First-principles data

Q: What does PET-MAD-S 1.6 (machine-learned potential) give for Ca2AuIn [P4/mmm]?
A: The Voigt–Reuss–Hill shear modulus is 23.84 GPa, the VRH Young's modulus is 60.56 GPa, the elastic constant C11 is 68.15 GPa, the elastic constant C12 is 24.99 GPa, the elastic constant C13 is 36.81 GPa and the elastic constant C33 is 61.87 GPa.